1. Ba$_2$ZrTiO$_6$ (P4/mmm): RPBE (remark: doubtful) hole mass (harmonic mean over directions) 1.267 m_e
2. delafossite ScCuO$_2$ (R$\bar{3}$m): DFT-LDA (remark: doubtful) hole mass (harmonic mean over directions) 0.892 m_e
3. kappa-aluminum oxide, biaxial ε$_∥$ = -1%, (001) plane: GGA-PBEsol hole mass (harmonic mean over directions) 2.943 m_e, energy relative to the unstrained cell 2.461 meV/atom, mean in-plane stress, positive in tension -4.362 GPa
4. LiCuH$_2$ (R$\bar{3}$m), C2/m starting geometry: DFT-LDA hole mass (harmonic mean over directions) 0.168 m_e
5. TlPbI$_2$Br (P2$_1$/m): AM05 hole mass (harmonic mean over directions) 0.374 m_e
6. LaY$_5$Al$_2$O$_{12}$ (Cm): mBJ (remark: doubtful) hole mass (harmonic mean over directions) 2.286 m_e
7. ordered Hf$_{0.75}$Zr$_{0.25}$S$_2$ (P2/m): PBE+D3(BJ) hole mass (harmonic mean over directions) 0.654 m_e
8. GaInBN$_3$ (P3m1): r²SCAN hole mass (harmonic mean over directions) 0.447 m_e
9. GeBi$_3$SbTe$_7$ (P3m1), biaxial ε$_∥$ = +1.2%, (0001) plane: rev-vdW-DF2 (remark: doubtful: the gap is so narrow that the bands may be inverted) hole mass (harmonic mean over directions) 0.068 m_e
10. ordered Hf$_{0.25}$Zr$_{0.75}$O$_2$ (I$\bar{4}$2m), biaxial ε$_∥$ = -0.75%, (110) plane: GGA-PBEsol (remark: doubtful) hole mass (harmonic mean over directions) 1.601 m_e
11. W2Se3S, sheet, +1.2% biaxial strain in its plane: GFN1-xTB (tight binding) hole mass (harmonic mean over directions) 0.770 m_e, energy relative to the unstrained cell 3.435 meV/atom, mean in-plane stress, positive in tension 1.459 N/m
12. ordered ZrS$_{1.5}$Se$_{0.5}$ (P3m1): DFT-LDA (remark: doubtful: the gap is so narrow that the bands may be inverted) hole mass (harmonic mean over directions) 0.279 m_e
13. Be$_2$Zn$_3$S$_4$Se (R3m), +2.4% strain along the [11$\bar{2}$0] axis, no transverse cell relaxation: r²SCAN hole mass (harmonic mean over directions) 0.536 m_e
14. GeSi5N8 (Pm), +2.25% shear strain between [010] and [001]: GFN1-xTB (tight binding) hole mass (harmonic mean over directions) 1.836 m_e, energy relative to the unstrained cell 1.162 meV/atom, shear stress 1.432 GPa
15. InGaSSe, nanosheet, biaxial strain ε$_∥$ = +0.5%: GGA-PBEsol hole mass (harmonic mean over directions) 2.736 m_e, energy relative to the unstrained cell 0.256 meV/atom, mean in-plane stress, positive in tension 0.426 N/m
16. NaBiSSe (I41md), -1% biaxial strain in the (110) plane: GGA-PBE hole mass (harmonic mean over directions) 0.148 m_e, energy relative to the unstrained cell 1.182 meV/atom, mean in-plane stress, positive in tension -0.667 GPa
17. Pb$_3$WO$_5$BrCl (Cmcm), biaxial ε$_∥$ = -3%, (010) plane: GGA-PBE hole mass (harmonic mean over directions) 0.830 m_e, energy relative to the unstrained cell 9.707 meV/atom, mean in-plane stress, positive in tension -2.573 GPa
18. NaAgLi$_2$H$_8$N$_4$ (C2): GGA-PBEsol (remark: doubtful) hole mass (harmonic mean over directions) 1.753 m_e
19. tetragonal zircon BiVO4 (I41/amd), -1.2% uniaxial strain along [110]: GGA-PBE hole mass (harmonic mean over directions) 0.879 m_e, energy relative to the unstrained cell 0.283 meV/atom, uniaxial stress, positive in tension -0.461 GPa
20. InAlO$_3$ (R3c), +1.5% [1$\bar{1}$00] uniaxial strain: GGA-PBEsol (remark: doubtful) hole mass (harmonic mean over directions) 2.778 m_e
21. KNaBi2Hf4O12 (Pmm2), -0.5% biaxial strain in the (100) plane: GGA-PBEsol hole mass (harmonic mean over directions) 1.732 m_e, energy relative to the unstrained cell 0.678 meV/atom, mean in-plane stress, positive in tension -1.333 GPa
22. alpha-tin monoselenide: rev-vdW-DF2 (remark: doubtful) hole mass (harmonic mean over directions) 0.245 m_e [experiment: hole mass 0.15 m_e (orthorhombic, distorted NaCl)]
23. GeSi3O8 (P3), +1.6% uniaxial strain along [0001]: PBE+D3(BJ) hole mass (harmonic mean over directions) 1.937 m_e
24. ordered In$_{1.5}$Al$_{0.5}$O$_3$ (R3), +0.75% [1$\bar{1}$00] uniaxial strain: GGA-PBEsol (remark: doubtful) hole mass (harmonic mean over directions) 2.315 m_e